Calculated properties

With mBJ, we obtain for MgBe2Zn2S5 (R3m) (remark: doubtful) an electron band mass of 0.48 mₑ. Calculations on monoclinic AuAl₂S₃I (Cm) with TASK yield an electron band mass of 0.30 mₑ. With r2SCAN+rVV10, we obtain for monoclinic C₇H₅IO₂ (P2₁) an electron band mass of 4.07 mₑ. Calculations on MgHg2Zn3Te6 (Pmm2) (at 4 GPa) with PBEsol yield an electron band mass of 0.07 mₑ. With r²SCAN, we obtain for ScGa5B2N8 (P3m1) (on the lattice of ScAl5B2N8) an electron band mass of 0.80 mₑ. With rVV10, we obtain for rhombohedral CIN (R3m) an electron band mass of 0.92 mₑ. Calculations on tetragonal CsNaOsO₄ (I-4) (+2% uniaxial strain along [001]) with HSE06 yield an electron band mass of 4.57 mₑ. Calculations on trigonal Li₃AgY₄Se₈ (P-3m1) with mBEEF (remark: doubtful) yield an electron band mass of 0.58 mₑ. With r2SCAN+rVV10, we obtain for trigonal Sn₂NiF₆ (P-3) (spins ferromagnetic) an electron band mass of 2.08 mₑ. With PBEsol, we obtain for SrW2S6 (C2/m) an electron band mass of 0.47 mₑ. Calculations on rhombohedral CNH₆F (R3m) with r²SCAN yield an electron band mass of 0.92 mₑ. Calculations on monoclinic Sn₄Hg₂S₃Te₃ (Pm) with PBEsol yield an electron band mass of 0.15 mₑ. Calculations on trigonal InGa₇Se₅S₃ (P3m1) (at 3 GPa) with r2SCAN+D3(BJ) yield an electron band mass of 0.52 mₑ. With AK13, we obtain for trigonal RaMnTeO₆ (P312) (at 4 GPa) an electron band mass of 1.35 mₑ. With rev-vdW-DF2, we obtain for orthorhombic CCl₄ (Cmc2₁) an electron band mass of 2.36 mₑ. With r²SCAN, we obtain for orthorhombic Ba₂HfZrF₁₂ (C222) (+1.5% biaxial strain in the (100) plane) (remark: doubtful) an electron band mass of 8.32 mₑ. Calculations on orthorhombic In₂SiO₅ (Pnma) with PBEsol yield an electron band mass of 0.30 mₑ. Calculations on tetragonal CsK₃S₂ (P-4m2) with r²SCAN yield an electron band mass of 0.37 mₑ. Calculations on monoclinic Zr₂PtS₄Se₂ (Cm) with GLLB-SC yield an electron band mass of 0.96 mₑ. Calculations on C22H18B2 (P21/c) (at 2 GPa) with HSE06+D3 yield an electron band mass of 1.57 mₑ. Calculations on Pb5GeO8 (P-1) (-2% biaxial strain in the (001) plane) with vdW-DF-cx (remark: doubtful) yield an electron band mass of 1.22 mₑ. Calculations on CaIn2Te4 (I422) (-4.5% biaxial strain in the (001) plane) with PBEsol yield an electron band mass of 0.33 mₑ. With non-SCC DFTB+LJ (tight binding), we obtain for monoclinic C₈H₄N₂ (P2₁/c) (at 3 GPa) an electron band mass of 4.86 mₑ. Calculations on monoclinic Cs₄HClBr₂ (P2/m) with PBEsol (remark: doubtful) yield an electron band mass of 0.73 mₑ. With PBEsol, we obtain for Pb2Mg6Se4Te3S (Fmm2) (-1% biaxial strain in the (001) plane) an electron band mass of 0.34 mₑ. With r²SCAN, we obtain for orthorhombic RuSbP (Pmn2₁) (remark: doubtful: the gap is so narrow that the bands may be inverted) an electron band mass of 0.72 mₑ. Calculations on chalcopyrite AgGaS2 (I-42d) with PBEsol yield an electron band mass of 0.12 mₑ. Calculations on monoclinic CdZnSiO₄ (P2/m) with PBEsol yield an electron band mass of 0.24 mₑ. Calculations on monoclinic BiSe₂ (C2/m) (-1.2% uniaxial strain along [010]) with rev-vdW-DF2 yield an electron band mass of 0.20 mₑ. With r²SCAN, we obtain for Mg5SSeTe3 (R3m) an electron band mass of 0.24 mₑ. Calculations on Al2PAs (Pmn21) (+1.2% uniaxial strain along [010]) with PBEsol yield an electron band mass of 0.31 mₑ. Calculations on monoclinic Sc₆AlGaN₈ (C2) with LDA yield an electron band mass of 0.33 mₑ.